Calculated properties

Task: estimate the r²SCAN result for Au₃CuSn₄ intermetallic (space group P2/m) (+3% uniaxial strain along [001]).
Answer: d_max from Au to its first coordination shell 2.978 Å and ⟨ε_⊥⟩ -1.224 %

Task: estimate the GGA-PBE result for AuInSn3 (space group Cc) (-0.5% biaxial strain in the (100) plane).
Answer: d_max from Au to its first coordination shell 2.953 Å and (100) out-of-plane strain 0.538 %

Q: What does GGA-PBE give for CuFeCoAu intermetallic (space group Pmm2) (+0.8% biaxial strain in the (001) plane)?
A: The d_max from Au to its first coordination shell is 3.050 Å and the (001) out-of-plane strain is -1.440 %.

Task: estimate the GGA-PBE result for lithium gold chloride (Li₂Au₃Cl₆) (space group C2/m) (at 1.5 GPa).
Answer: d_max from Au to its first coordination shell 2.489 Å and relative volume change -10.44 %

Q: What does GGA-PBE give for Cs₂Au₂I₃Cl₃ (space group Fmm2)?
A: The d_max from Au to its first coordination shell is 2.710 Å.

Q: What does GGA-PBE give for AuCuSnBi (space group P2/m) (-1.6% uniaxial strain along [010])?
A: The d_max from Au to its first coordination shell is 2.961 Å.

Task: estimate the r²SCAN result for AuAg₂Cu₂In₇ intermetallic (space group P2) (-1% biaxial strain in the (001) plane).
Answer: d_max from Au to its first coordination shell 3.697 Å and (001) out-of-plane strain 1.204 %

Task: estimate the GGA-PBE result for Au3Ag2In2Sn2 (space group Imm2).
Answer: d_max from Au to its first coordination shell 2.902 Å